First-principles data

Compound; Space group; Case; Functional; Result
SbBSeS3; P212121; -; r2SCAN+rVV10; computed band gap 1.39 eV
hexagonal VGaSc2N2; P6_3/mmc, #194; (10-12) surface; DFT (r2SCAN); surface energy 1.69 J/m²
Ca7Ni13; P-6m2; -; DFT (r2SCAN); "shear modulus 39 GPa; Young's modulus 103 GPa"
monoclinic Al2CaF8; P2_1/m, #11; -; DFT (r2SCAN); energy of formation -3.94 eV per atom
ZrOS; P213; -; r2SCAN+rVV10; "shear modulus 59 GPa; Young's modulus 157 GPa"
CoSn2O2F3; C2/m; -; r2SCAN+U+rVV10; volume 14.5 Å³ per atom
trigonal Fe4Co2O9; P-3c1, #165; (01-13) surface; DFT (r2SCAN); surface energy 1.37 J/m²
Hf6AlP2; P21/c; -; r2SCAN+rVV10; "density 11.73 g/cm³; energy above competing phases -30 meV/atom; cohesive energy 6.57 eV/atom; states at Fermi level 0.23 per eV per atom"
tetragonal Al3NTe3; P4/m, #83; -; r2SCAN+rVV10; "density 3.60 g/cm³; energy above competing phases 163 meV/atom; cohesive energy 4.06 eV/atom"
Cu2ZnAs2; I4/mmm; -; r2SCAN+rVV10; net moment 0.00 μB per atom
ZnHfO3; P63mc; -; DFT (r2SCAN); net moment 0.00 μB per atom
hexagonal Mg3SbN; P6_3/mmc, #194; -; DFT (r2SCAN); energy of formation -0.71 eV per atom